Computed values

r2SCAN+rVV10 predicts that a tetragonal TaAs(001)/cubic BaSnO₃(110) junction has a shortest nearest-neighbour distance across the interface of 1.85 angstrom and an interface dipole barrier of 0.187 eV.